First-principles data

formula	symmetry	method	elastic constant C44 [GPa]
Al4NP2As	R3m	DFT-PBE	40.20